DFT results

tetragonal Ca4 Mn2 O11 Sc2 [P4/mmm, tetragonal] by r2SCAN meta-GGA (remark: not the ground state; doubtful: it includes the strain energy of another functional's geometry) -> formation energy -2.9 eV/atom
cubic I1 Na1 O6 Pb2 [Fm3̄m, cubic] by r2SCAN meta-GGA -> electron effective mass 0.77 m_e